Computed values

Q³ α-cristobalite SiO₂(101) surface (4.9 SiOH nm⁻²), band of the bend of OH bonded to Si (mixed with the Si-O stretch of OH bonded to Si; motion of the slab's own bonds; the higher in wavenumber of 2 such; 3 modes per cell) at the reacting site before the step O-SiMe3* + Si2Cl6 → O-Si(SiCl3)Cl2* + SiMe3Cl (earlier: SiMe3(NMe2) binds at O-H and loses NMe2 as HNMe2; SiCl3 = trichlorosilyl), 1.6 nm² cell / PBEsol (remark: such values missed their lab check in r2SCAN+rVV10) / ω_harm (intensity-weighted mean) 989 cm^-1